Calculated properties

Q: What does OFR2 give for AgAuCu3In (No. 164) (P-3m1 ordered phase, 0% dissimilar pairs) (remark: doubtful: it includes the strain energy of another functional's geometry)?
A: The energy per atom referenced to the P3m1 atomic arrangement is 24.32 meV/atom.

Task: estimate the HSE12s result for Mg4BC (No. 164) (P-3m1 ordered phase, 0% dissimilar pairs) (remark: doubtful: it includes the strain energy of another functional's geometry).
Answer: energy per atom referenced to the P3m1 atomic arrangement 223.1 meV/atom